Simulation summary

At the GGA-PBE level, wurtzite CdSe shows a harmonic mean of the directional hole effective masses of 0.171 m₀. Experiment gives it a hole mass of 0.6 m_e (density-of-states).

According to MEAM (force field), rock-salt TiN [Fm-3m] (+2% biaxial strain in the (110) plane, other dimensions held) has a total energy per atom referenced to zero strain of 15.11 meV atom⁻¹ and a half-trace of the in-plane stress tensor (compression negative) of 12.11 GPa.

According to GGA-PBE, LuCoMnO4 [R3m] (-3% biaxial strain in the (0001) plane) has a density of states within about 0.2 eV of the Fermi energy of 0.180 states/eV per atom, a spin polarization near E_F of -63.22 %, a largest local spin magnetic moment μ_spin of 3.526 Bohr magnetons and a half-trace of the in-plane stress tensor (compression negative) of -7.827 GPa.

According to GGA-PBEsol, a 2D sheet of MgO has a softest optical mode frequency at q = 0 (negative if unstable) of 215.1 cm-1.